Simulation summary

The neutral Sn vacancy (VSn) in In₉GaSn₂ [P4/mmm] (24-atom supercell, referenced to the pure elements) was studied in DFT (PBEsol), where its formation energy E_f equals 0.5 eV.
Within r²SCAN+rVV10, the neutral Cr vacancy (VCr) in Hf₂WCr₃ [R3̄m] (24-atom supercell, referenced to the pure elements) is found to have a formation energy E_f of 3.7 eV.
Within r2SCAN meta-GGA, the neutral Si vacancy (VSi) in XA-type Fe₂CoSi (32-atom supercell, referenced to the pure elements) is found to have a formation energy E_f of 3.6 eV.
Within DFT (PBEsol), a neutral Sr vacancy in Sr2CaZn9 [C2/m] (36-atom cell, from the pure elements) is found to have a formation energy E_f of 1.5 eV.